Calculated properties

## ScAgIn2 (Fm-3m)
LDA results
remark: without LO-TO splitting
ω_max(Γ): 200 cm⁻¹